Relaxed structures from a DFT study of MgZnO2 (Pmc21) with Mo on 3.12% of the Mg sites (6.6×10²⁰ cm⁻³); ordered alloy, periodic array of neutral dopants, at the undoped r2SCAN lattice

They can include metastable forms, forms that only their symmetry keeps from distorting, and reference structures, such as a clean host or a free molecule. Many lattices were held, and may come from another functional.

A doped cell (31 Mg, 1 Mo, 64 O and 32 Zn atoms, net moment 3 μB), relaxed in r2SCAN on the undoped crystal's lattice:
128
Lattice="6.5291 0 10.3053 6.5291 0 -10.3053 6.5291 11.228 0" pbc="T T T"
Zn 8.263 1.886 -7.688
Mg 9.804 4.665 -7.722
Zn 11.431 7.469 -7.718
Mg 13.088 10.201 -7.694
O 6.48 0.944 -7.391
O 8.163 3.753 -7.155
O 11.425 9.366 -7.159
O 9.798 6.531 -7.123
Mg 6.509 0.969 -5.281
Zn 8.155 3.764 -5.154
Mg 9.794 6.578 -5.152
Zn 11.419 9.348 -5.162
Mg 9.804 0.945 -5.125
Zn 11.423 3.742 -5.143
Mg 13.065 6.564 -5.148
Zn 14.719 9.35 -5.141
O 4.892 1.858 -4.638
O 8.132 1.853 -4.641
O 9.787 4.701 -4.558
O 8.161 7.481 -4.564
O 11.433 7.474 -4.57
O 9.796 10.3 -4.558
O 13.064 10.341 -4.636
O 6.525 4.706 -4.547
Zn 4.899 1.868 -2.63
Zn 8.122 1.876 -2.637
Mg 6.522 4.667 -2.574
Mg 9.775 4.673 -2.591
Mg 13.059 4.655 -2.574
Zn 8.159 7.488 -2.579
Zn 11.443 7.469 -2.578
Zn 14.696 7.476 -2.561
Mg 9.816 10.248 -2.599
Mg 13.07 10.277 -2.644
Mg 16.331 10.26 -2.576
Zn 11.385 1.888 -2.543
O 3.273 0.896 -2.01
O 6.515 0.909 -2.008
O 9.751 0.915 -2.005
O 4.893 3.739 -2.005
O 8.154 3.746 -2.006
O 11.41 3.774 -1.99
O 6.537 6.533 -1.96
O 9.797 6.538 -1.974
O 13.068 6.518 -1.956
O 8.181 9.376 -1.983
O 11.457 9.362 -2.012
O 14.688 9.371 -2.003
Mg 3.347 0.887 -0.048
Mg 6.509 0.941 -0.037
Mg 9.663 0.931 -0.049
Zn 4.902 3.733 -0.009
Zn 8.139 3.748 -0.01
Zn 14.713 3.735 0.013
Zn 11.38 3.871 -0.026
Mg 6.538 6.571 0.009
Mg 9.799 6.583 -0.004
Mg 13.082 6.555 0.013
Mg 16.34 6.569 0.014
Zn 8.278 9.315 -0.013
Zn 11.489 9.325 -0.02
Zn 14.698 9.343 -0.012
Zn 17.957 9.365 0.022
Mo 12.907 1.045 0.348
O 1.762 1.793 0.598
O 4.907 1.854 0.581
O 8.097 1.871 0.587
O 11.168 1.983 0.611
O 3.27 4.688 0.609
O 6.515 4.7 0.609
O 9.751 4.728 0.619
O 13.066 4.666 0.614
O 4.912 7.49 0.596
O 8.172 7.464 0.603
O 11.445 7.454 0.594
O 14.706 7.471 0.595
O 6.652 10.26 0.623
O 9.869 10.28 0.613
O 13.085 10.312 0.602
O 16.329 10.32 0.613
Zn 4.908 1.865 2.568
Zn 8.112 1.876 2.57
Mg 6.523 4.655 2.582
Mg 9.764 4.687 2.59
Mg 13.055 4.662 2.588
Zn 8.176 7.47 2.592
Zn 11.438 7.483 2.59
Zn 14.694 7.489 2.59
Mg 9.835 10.254 2.586
Mg 13.069 10.271 2.571
Mg 16.311 10.269 2.59
Zn 11.261 1.94 2.674
O 3.294 0.892 3.21
O 6.515 0.904 3.203
O 9.726 0.905 3.218
O 4.894 3.741 3.172
O 8.153 3.748 3.183
O 11.406 3.795 3.177
O 6.538 6.527 3.185
O 9.805 6.542 3.207
O 13.069 6.526 3.186
O 8.202 9.358 3.175
O 11.459 9.359 3.191
O 14.686 9.367 3.184
Mg 9.748 0.949 5.192
Mg 6.514 0.958 5.163
Zn 8.15 3.735 5.175
Zn 11.41 3.778 5.179
Mg 9.799 6.579 5.177
Mg 13.059 6.579 5.157
Zn 11.458 9.366 5.181
Zn 14.667 9.371 5.176
O 4.896 1.862 5.786
O 8.126 1.857 5.809
O 6.522 4.696 5.766
O 9.775 4.702 5.777
O 8.16 7.475 5.755
O 11.433 7.482 5.762
O 9.811 10.304 5.768
O 13.063 10.345 5.841
Mg 9.786 4.66 7.746
Zn 11.436 7.492 7.75
Zn 8.146 1.86 7.796
Mg 13.068 10.307 7.818
O 8.155 3.745 8.343
O 9.804 6.531 8.349
O 11.436 9.381 8.352
O 6.473 0.961 8.563

A doped cell (31 Mg, 1 Mo, 64 O and 32 Zn atoms, net moment 3.5 μB), relaxed in r2SCAN on the undoped crystal's lattice:
128
Lattice="6.5291 0 10.3053 6.5291 0 -10.3053 6.5291 11.228 0" pbc="T T T"
Mg 9.801 4.671 -7.733
Zn 11.426 7.486 -7.73
Mg 13.058 10.257 -7.737
Zn 8.258 1.892 -7.649
O 6.529 0.957 -7.255
O 8.17 3.769 -7.128
O 9.794 6.537 -7.121
O 11.42 9.374 -7.147
Mg 6.529 0.966 -5.226
Zn 11.427 3.745 -5.152
Mg 9.793 6.577 -5.15
Mg 13.058 6.566 -5.159
Zn 11.42 9.354 -5.16
Zn 14.696 9.354 -5.16
Mg 9.812 0.943 -5.124
Zn 8.166 3.765 -5.135
O 4.901 1.858 -4.606
O 8.157 1.858 -4.606
O 8.163 7.478 -4.551
O 11.431 7.476 -4.569
O 13.058 10.332 -4.597
O 6.529 4.701 -4.536
O 9.8 4.704 -4.545
O 9.791 10.299 -4.546
Zn 4.913 1.874 -2.61
Zn 8.145 1.874 -2.61
Zn 11.39 1.892 -2.563
Mg 6.529 4.662 -2.563
Mg 9.786 4.672 -2.574
Mg 13.058 4.656 -2.58
Zn 8.161 7.487 -2.562
Zn 11.431 7.477 -2.58
Zn 14.685 7.477 -2.58
Mg 9.799 10.252 -2.584
Mg 13.058 10.274 -2.619
Mg 16.317 10.252 -2.584
O 3.283 0.904 -1.999
O 6.529 0.91 -1.995
O 9.775 0.904 -1.999
O 4.896 3.745 -1.998
O 8.162 3.745 -1.998
O 11.416 3.765 -1.992
O 6.529 6.533 -1.966
O 9.797 6.538 -1.969
O 13.058 6.525 -1.968
O 8.169 9.369 -1.976
O 11.439 9.365 -2.002
O 14.677 9.365 -2.002
Mg 3.375 0.897 -0.037
Mg 6.529 0.941 -0.024
Mg 9.683 0.897 -0.037
Zn 4.893 3.741 0
Zn 8.165 3.741 0
Zn 11.443 3.771 -0.003
Zn 14.673 3.771 -0.003
Mg 6.529 6.571 0.007
Mg 9.798 6.57 0.003
Mg 13.058 6.58 0.003
Mg 16.319 6.57 0.003
Zn 11.445 9.338 -0.011
Zn 14.671 9.338 -0.011
Zn 8.178 9.353 0.013
Zn 17.939 9.353 0.013
Mo 13.058 1.236 0.128
O 4.937 1.86 0.587
O 8.121 1.86 0.587
O 3.262 4.698 0.599
O 6.529 4.694 0.597
O 9.796 4.698 0.599
O 13.058 4.729 0.639
O 4.892 7.466 0.59
O 8.167 7.466 0.59
O 11.428 7.472 0.597
O 14.688 7.472 0.597
O 6.529 10.263 0.605
O 9.822 10.287 0.608
O 13.058 10.309 0.603
O 16.294 10.287 0.608
O 1.87 1.876 0.651
O 11.188 1.876 0.651
Zn 4.917 1.868 2.572
Zn 8.142 1.868 2.572
Mg 6.529 4.657 2.571
Mg 9.787 4.671 2.572
Mg 13.058 4.669 2.603
Zn 8.162 7.486 2.576
Zn 11.432 7.483 2.589
Zn 14.685 7.483 2.589
Mg 9.811 10.263 2.583
Mg 13.058 10.27 2.575
Mg 16.306 10.263 2.583
Zn 11.329 1.892 2.657
O 3.308 0.896 3.218
O 6.529 0.907 3.196
O 9.75 0.896 3.218
O 4.896 3.749 3.163
O 8.162 3.749 3.163
O 11.417 3.769 3.178
O 6.529 6.53 3.175
O 9.793 6.537 3.184
O 13.058 6.536 3.206
O 8.167 9.374 3.159
O 11.438 9.363 3.183
O 14.679 9.363 3.183
Mg 9.775 0.943 5.182
Mg 6.529 0.954 5.161
Zn 8.16 3.745 5.153
Zn 11.421 3.765 5.171
Mg 9.794 6.577 5.155
Mg 13.058 6.577 5.174
Zn 11.442 9.36 5.171
Zn 14.675 9.36 5.171
O 8.157 7.476 5.737
O 4.907 1.863 5.767
O 8.151 1.863 5.767
O 6.529 4.696 5.755
O 9.788 4.704 5.76
O 11.424 7.478 5.754
O 9.796 10.299 5.759
O 13.058 10.327 5.81
Zn 8.197 1.892 7.742
Mg 9.801 4.672 7.731
Zn 11.426 7.487 7.744
Mg 13.058 10.27 7.786
O 8.172 3.765 8.313
O 9.791 6.538 8.337
O 11.418 9.369 8.33
O 6.529 0.943 8.398
